formula	symmetry	case	theory	remark	result
a-SiO₂ terminated by OH at an areal density of 4.1 nm⁻²	-	band of the torsion of OH bonded to Si (mixed with the motion of the slab's own bonds; skeletal bend at Si bonded to four O; one mode per cell) at the reacting site after the step O-H* + SiMe3(NEt2) → O-SiMe2(NEt2)* + CH4, 1.5 nm² cell	GGA-PBEsol	not checked against measurements; one small patch, and a learned potential made the glass; the product may have lower forms; less sure, as it couples to atoms that were held	infrared intensity I⊥ (per cell, field perpendicular to the surface plane) 3.4 km/mol
monoclinic HfO₂	P2₁/c	N on the O site next to Sn on the Hf site, charge +1, on the O site with 3 Hf at 2.04 to 2.14 Å, atom: Hf with 6 O at 2.04 to 2.26 Å and 1 N at 2.20 Å, 2.2 Å from the defect	r2SCAN ΔSCF	such values missed their lab check, which had only other elements; the frozen core may make Hf's shifts 10 to 20% too large	Hf 4f binding energy shift with respect to the pristine bulk 0.09 eV; initial-state Hf 4f binding-energy shift with respect to the pristine crystal 0.19 eV; ΔEB(Hf 4f) due to final-state effects (vs. the pristine host) -0.10 eV